Computed values

Within r2SCAN meta-GGA, ZrNb3Zn8 in P3m1 is found to have an electric field gradient V_zz at Zr of -1.63 ×10²¹ V/m², a η_Q(Zr) of 0.00, an absolute value of eQV_zz/h at the zirconium nucleus of 6.93 MHz and a highest Zr NQR frequency of 2.08 MHz.
Within r²SCAN+U, MgCrBO4 in Pnma is found to have an electric field gradient V_zz at Mg of 1.11 ×10²¹ V/m², a η_Q(Mg) of 0.24, an absolute value of eQV_zz/h at the magnesium nucleus of 5.35 MHz, a highest Mg NQR frequency of 1.59 MHz, an electric field gradient V_zz at Cr of -3.33 ×10²¹ V/m² and a η_Q(Cr) of 0.83.